Computed values

Calculations on MgMnCl4 [P2/m] with r²SCAN+U yield a volume of 23.8 Å³/atom.
With r2SCAN, we obtain for YGeB [P-6m2, no. 187] a volume of 15.8 Å³/atom.